Calculated properties

* Al2NP (space group R3m, #160): MACE-MPA-0+D3(BJ) (machine-learned potential) formation energy from the elements -0.81 eV/atom
* Sn2CuAu(10-10) slab (space group P-3m1, #164), 14.7 Å thick: WC DOS near EF (about ±0.2 eV) 0.452 states/eV per atom